Within DFT-HSE06, MoNiO6V2 in R3, rhombohedral (remark: not the ground state) is found to have a net spin moment of 0.20 μB per atom.

V2TiWS8 in Pmm2 was studied in DFT-r2SCAN, where its net spin moment equals 0.15 μB per atom.

Within vdW-DF2, C2Sc3Ti in P6_3/mmc, hexagonal (at 6 GPa) is found to have a net spin moment of 0.00 μB per atom.

B20 CrGe in P213 (-3% biaxial strain in the (001) plane) was studied in rSCAN, where its net spin moment equals 0.89 μB per atom.

Measurements on BiFeO3 (perovskite) find a saturation moment per atom of 0.01 μB (in a saturating field, 5 K, weak ferromagnetism of canted antiferromagnet, epitaxial film, SQUID magnetometry). Within DFT-HSE06, T-phase bismuth ferrite (+1.5% uniaxial strain along [100]) is found to have a net spin moment of 0.00 μB per atom.

Within DFT-PBEsol, CrPd2Te4 in C2/m, monoclinic (spins 90° spiral) (remark: doubtful) is found to have a net spin moment of 0.00 μB per atom.

Within mBEEF, MnZn in P4/mmm, tetragonal (spins up-up-down) is found to have a net spin moment of 0.55 μB per atom.

Within r2SCAN+rVV10, Hf2MnS3Se3 in Cm, monoclinic is found to have a net spin moment of 0.33 μB per atom.

ordered ScZr0.5Ti0.5Co2 in P4/mmm, tetragonal was studied in BEEF-vdW, where its net spin moment equals 0.27 μB per atom.

Ba2Ga2MnO6 in R-3m, rhombohedral (at 5 GPa) was studied in DFT (LDA), where its net spin moment equals 0.27 μB per atom.

Al2La3O9Ti in P-3m1, trigonal was studied in DFT-HSE06, where its net spin moment equals 0.07 μB per atom.

Within OFR2, Mg5FeNi2O8 in P4/mmm (remark: not the ground state) is found to have a net spin moment of 0.50 μB per atom.

Within rSCAN, Lu2Ru2O7 in Fd-3m is found to have a net spin moment of 0.36 μB per atom.

Within DFT-r2SCAN, Co2Ni3 in Cmmm, orthorhombic (on the lattice of Rh3Co2) is found to have a net spin moment of 1.26 μB per atom.

Within DFT-PBEsol, F3FeH6O3 in R3m, rhombohedral (remark: not the ground state) is found to have a net spin moment of 0.38 μB per atom.

Re3Fe in P63/mmc was studied in DFT-r2SCAN (remark: doubtful), where its net spin moment equals 0.43 μB per atom.